DFT results

Calculations on Li4Ba3Sn8 (space group C2/m, no. 12) (structure optimized with r2SCAN, axes chosen so that a > c > b) with HSE06 + Boltzmann transport with a constant mean free path (remark: not checked against measurements) yield a transverse ordinary magnetoresistance Δρ/ρ0 (three-axis mean, B × mean free path = 100 T·nm) of 2.6 %, a transverse ordinary magnetoresistance Δρ/ρ0 (three-axis mean, B × mean free path = 1000 T·nm) of 98 %, an orbital Δρ/ρ (B ∥ I, three-axis average, Bℓ = 100 T nm) of 1.0 % and an orbital Δρ/ρ (B ∥ I, three-axis average, Bℓ = 1000 T nm) of 20 %.